DFT results

Formula  Symmetry  Method  Density of states at the Fermi level [per eV per atom]
CoPd3  R-3m  r²SCAN  0.84
CaLaPdSi3  Fmmm  r²SCAN  0.19
Ba4Mg3Au  P4/mmm  r²SCAN  0.95
Hf2GaGe  P21/m  r²SCAN  0.35
ZrCoRhZn  F-43m  r²SCAN  0.30
Sc3Zr2NbN6  C2/m  r²SCAN  0.31
CuAl  Pmma  r²SCAN  0.17
FeCo2Pt  I4/mmm  r²SCAN  0.71
BaMgAg2Au  Imm2  r²SCAN  0.48
YAgAu2Ga2  P-3m1  r²SCAN  0.44
LaY3Rh4  R-3m  r²SCAN  0.62
YPtZn2Ga  Imm2  r²SCAN  0.46
ZrFe2Si2  I4/mmm  r²SCAN  0.26
BaAg2SbTe4  I222  r²SCAN+rVV10  0.51
Mg2AgBi  P4/mmm  r²SCAN  0.27
CaCuAu4Ga2  R-3m  r²SCAN  0.32